Computed values

rev-vdW-DF2 run on NH₂* on F-precovered Mo(321), 10.8 F nm⁻², simulation cell of 1.11 nm² in the surface plane finished: shortest bond from adsorbate N to surface Mo = 2.10 Å, longest N-H bond length within the adsorbate = 1.03 Å